Computed values

compound & symmetry & case & functional & result \\
\hline
ZnPd2MnSc4 & R-3m & - & PBEsol & compression modulus 111 GPa \\
Na2MgCdF6 & R3 & - & PBEsol & formation energy per atom -2.77 eV/atom \\
NiVGe & P-62m & - & BEEF-vdW & electronic density of states near the Fermi level (within about 0.2 eV) 0.777 states/eV per atom; spin polarization near E_F 12.21 %; highest spin magnetic moment among all atomic sites 1.096 Bohr magnetons \\
SrCaO2 & R-3m & -1% biaxial strain in the (0001) plane & HSE06 & calculated minimum direct band gap 5.194 eV; m_h* (harmonic average over directions) 0.838 m_e; E_strain 2.121 meV/atom; half-trace of the in-plane stress tensor (compression negative) -2.381 GPa \\